DFT results

Within r²SCAN, NbZrSi [P4/nmm] is found to have a volume-specific absorption cross-section σ_abs/V of a small sphere in H₂O (400–700 nm) of 12 μm²/μm³ and a volume-specific absorption cross-section σ_abs/V of a small sphere in H₂O (700–1350 nm) of 5.0 μm²/μm³.

Within HSE, AmCsPS4 [P2_1/m] is found to have a computed bandgap of 1.44 eV.

Within r2SCAN+rVV10, C22H18CuN2O18Yb2 [P-1] is found to have an effective density of states in the valence band at 300 K of 4.7e+20 cm^-3, an energy offset ΔE to the next same-spin valence band of 0.62 eV and an energy spacing ΔE between the α- and β-spin valence-band tops of 0.34 eV.

Within r²SCAN, Al3PtCa2 [R-3m] is found to have a Pt–Al nearest-neighbor distance of 2.75 Å and a Ca–Al nearest-neighbor distance of 3.20 Å.

Within r2SCAN+rVV10, BiSnAu2Ba [I-4m2] is found to have a volume-specific absorption cross-section σ_abs/V of a small sphere in H₂O (400–700 nm) of 24 μm²/μm³ and a volume-specific absorption cross-section σ_abs/V of a small sphere in H₂O (700–1350 nm) of 4.2 μm²/μm³.

Sr2Ba2As2O [I4/mmm] was studied in r2SCAN+rVV10, where its electric field gradient (EFG) Vzz at oxygen nuclei equals 3.11 ×10²¹ V/m², its quadrupole asymmetry parameter for oxygen equals 0.00, its magnitude of e²qQ/h at the O site equals 1.93 MHz and its highest zero-field quadrupole resonance frequency of the O nuclei equals 0.578 MHz.

La3Pd3Au [C2/m] was studied in r²SCAN, where its computed Eg^SOC equals 0.00 eV.

Within r2SCAN+rVV10, Y6AlTe5 [C2/m] is found to have an interband ε2 at 0.5 eV of 18, an interband ε2 at 0.75 eV of 9.3, an interband ε2 at 1 eV of 6.3, an interband ε2 at 1.25 eV of 8.8, an interband ε2 at 1.5 eV of 7.9 and an interband ε2 at 2 eV of 7.6.

Within r2SCAN+rVV10, Pu2CsCl5 [Immm] is found to have a heat of formation of -2.34 eV atom⁻¹.

Within r²SCAN, AuPd2Mg3 [P4/mmm] is found to have a heat of formation of -0.68 eV atom⁻¹.

GaPd3Y4 [Pmm2] was studied in r²SCAN, where its shear modulus equals 26.5 GPa, its E-modulus equals 72.0 GPa, its lateral contraction ratio ν equals 0.36, its crystal density equals 6.81 g/cm^3, its bulk modulus (K) equals 82.8 GPa and its Ranganathan–Ostoja-Starzewski anisotropy index equals 0.75.

KMnBrCl2 [P4/mmm] was studied in r2SCAN+U+rVV10, where its energy offset ΔE to the next same-spin valence band equals 0.00 eV.

NiCl3 [P312] was studied in r2SCAN+U+rVV10 shifted to the HSE06 gap, where its n∞ equals 2.47, its high-frequency relative permittivity equals 6.08, its RI at 589 nm equals 3.14, its birefringence in the long-wavelength limit equals 0.115, its optical birefringence at 589 nm equals 0.071 and its direct optical absorption onset E_onset at 1 μm⁻¹ equals 1.89 eV.

C11H10BrF3N2O3S [P-1] was studied in r2SCAN+SOC, where its electronic band gap at the r2SCAN+SOC level equals 3.82 eV.

Within r2SCAN shifted to the HSE06 gap, Sr4Sb2O9 [P2_1/c] is found to have a refractive index along the b axis at 589 nm of 1.91, a refractive index n for 589 nm light polarised at 45° to the c axis of 1.91 and a n(589 nm) at 20° from the a axis of 1.92.

Within r²SCAN, LaAuAl6 [P4/mmm] is found to have a N(EF) including spin-orbit coupling of 0.24 per eV per atom.

BiLaCaBaO6 [P4_2/nnm] was studied in HSE, where its computed bandgap equals 3.84 eV.

Within r2SCAN+rVV10, Pb2HgO2Br2 [C2/m] is found to have an electron DOS effective mass of 0.86 mₑ, a conduction-band effective DOS at 300 K of 2e+19 cm^-3, an energy difference between the first and second conduction bands of 0.71 eV, a hole mass of 0.99 mₑ, a density-of-states mass md* for holes of 0.96 mₑ and an effective density of states in the valence band at 300 K of 2.3e+19 cm^-3.

Rb2Mg3HgF12 [R-3m] was studied in r²SCAN, where its Hg-projected spin moment magnitude from a calculation with spin-orbit coupling equals 0.55 μ_B and its total spin moment (SOC included) equals 1.97 μB per formula unit.

Within r²SCAN, AlNi2Y [P6_3/mmc] is found to have a shear modulus of 46.7 GPa, an E-modulus of 121 GPa, a lateral contraction ratio ν of 0.29, a crystal density of 5.86 g/cm^3, a bulk modulus (K) of 94.6 GPa and a Ranganathan–Ostoja-Starzewski anisotropy index of 0.34.

Within r²SCAN, Pr5O10Te2Br3 [C2/m] (remark: 4f levels left out) is found to have an energy above the ground-state hull of 0.0 meV atom⁻¹, a crystal density of 5.81 g/cm^3 and a heat of formation with spin-orbit effects included of -2.722 eV atom⁻¹.

MoPr2B2O9 [P-1] was studied in r2SCAN shifted to the HSE06 gap, where its refractive index n for 589 nm light polarised at 19° to the c axis equals 1.90, its n(589 nm) at 34° from the a axis equals 1.94 and its refractive index n at 31° from [010] (λ = 589 nm) equals 1.99.

Within r2SCAN+rVV10 shifted to the HSE06 gap, Pb3Bi2Te6 [R-3m] is found to have a n(E ⊥ c) at 589 nm of 7.28 and a nc(589 nm) of 8.52.

Within r²SCAN, Ti2RuGe2 [P4/mbm] is found to have a volume per atom of 15.4 Å^3/atom.

Within r²SCAN, Ni5CaGe2 [Immm] is found to have a shear modulus of 62.1 GPa, an E-modulus of 161 GPa, a lateral contraction ratio ν of 0.30, a crystal density of 7.16 g/cm^3, a bulk modulus (K) of 132 GPa and a Ranganathan–Ostoja-Starzewski anisotropy index of 0.57.

ZrNa2GeSe4 [P2/m] was studied in r²SCAN, where its electron DOS effective mass equals 1.2 mₑ, its conduction-band effective DOS at 300 K equals 3.5e+19 cm^-3, its energy difference between the first and second conduction bands equals 1.10 eV, its hole mass equals 0.55 mₑ, its density-of-states mass md* for holes equals 1.1 mₑ and its effective density of states in the valence band at 300 K equals 3e+19 cm^-3.

Within r²SCAN, OsInBa2O6 [Fm-3m] is found to have a mean Ba Bader volume of 21.6 Å^3, a mean In Bader volume of 10.8 Å^3, a mean Os Bader volume of 10.5 Å^3 and a mean O Bader volume of 12.5 Å^3.

MnMg4Te4Se [I-4] was studied in r2SCAN+rVV10, where its maximum sphere-projected spin moment equals 4.40 μ_B.

CuCa4P3 [P6_3/mmc] was studied in r²SCAN, where its elastic constant C11 equals 96.9 GPa, its elastic constant C12 equals 41.9 GPa, its elastic constant C13 equals 33.5 GPa, its elastic constant C33 equals 66.6 GPa and its elastic constant C44 equals 37.1 GPa.

Au2Ag3La2 [C2/m] was studied in r²SCAN (remark: metallic, and in good metals electrons carry most of the heat), where its bulk/shear modulus ratio equals 3.37, its longitudinal sound velocity equals 3.28 km s⁻¹, its vt equals 1.51 km s⁻¹, its Debye velocity equals 1.70 km s⁻¹, its θ_Debye equals 177 K and its minimum lattice contribution to the thermal conductivity equals 0.43 W m-1 K-1.

Zn4PdSr [Pmma] was studied in r²SCAN, where its mean Sr Bader volume equals 20.7 Å^3, its mean Pd Bader volume equals 21.6 Å^3 and its mean Zn Bader volume equals 18.9 Å^3.

ReLa4Br5 [C2/m] was studied in r2SCAN+rVV10, where its reflectance at 450 nm equals 33 %, its reflectance at 550 nm equals 28 %, its reflectance at 633 nm equals 30 % and its reflectance at 650 nm equals 30 %.